When Ta₃Te₂ [Aem2] is calculated with RPBE, the calculated bandgap energy is 0.00 eV.
We ran LDA on a sheet of Ga6Te3SeS2 (remark: doubtful) and found that its VBM depth below vacuum is 5.59 eV.
When LuYO₂F₂ [R3m] is calculated with HSE06, the calculated bandgap energy is 6.86 eV.
When YTlO₃ [R32] is calculated with MACE-MPA-0 (machine-learned potential), the mean atomic volume is 15.0 Å³/atom.
We ran CHGNet 0.3.0 (machine-learned potential) on C15 ThRu₂ (+2% (001) biaxial strain) and found that its energy relative to the unstrained structure is -0.303 meV atom⁻¹ and its average of the two in-plane principal stresses (tension taken as positive) is -0.015 GPa.
We ran GGA-PBEsol on a sheet of CaZnCl4 and found that its average nearest-neighbour interatomic distance is 2.504 angstrom, its thickness d from the bottommost to the topmost atom is 2.837 angstrom, its lattice parameter along the a axis is 3.757 angstrom, its lattice constant b is 6.567 angstrom and its average nearest-neighbor distance at the 6-coordinate Ca site is 2.695 angstrom.
We ran PET-OMat-S (machine-learned potential) on Ca₂FeVO₆ [P4/mmm] (remark: without LO-TO splitting) and found that its top zone-centre optical mode is 649 cm^-1.
In the lab, unstrained InGaO3 (β-Ga2O3 type, C2/m) shows a band gap of 3.3 eV (approximate). We ran PBE0@PBE on InGaO₃ [Cm] (+1.5% uniaxial strain parallel to [010]) and found that its calculated smallest valence-to-conduction band gap at the same k-point is 3.792 eV.
When CrGa₄ [Im-3m] is calculated with GGA-PBE, the mean atomic volume is 18.4 Å³/atom.
We ran r²SCAN on CoNiAl2 [P4/mmm] (at 16 GPa) and found that its electronic DOS in a window of about ±0.2 eV centered on the Fermi energy is 0.475 states/eV per atom and its average electron speed at the Fermi level is 4.256 10⁵ m/s.
We ran GGA-PBE on ZrTi₂PtSi₄ [Pm] (+3% uniaxial strain parallel to [010]) and found that its lattice parameter along the a axis is 5.261 angstrom, its lattice constant b is 3.852 angstrom, its c is 6.247 angstrom, its density ρ is 6.535 g/cm^3, its average nearest-neighbour interatomic distance is 2.593 angstrom and its shortest bond length from Zr to its first coordination sphere is 2.687 angstrom.
We ran GGA-PBE on Ba₂TiSnO₆ [Fm-3m] (+0.75% (110) biaxial strain) and found that its lowest optical phonon frequency at Γ (imaginary shown as negative) is 110.5 cm^-1, its ε∞ (isotropic average) is 5.363 and its static refractive index n(0) averaged over directions is 2.316.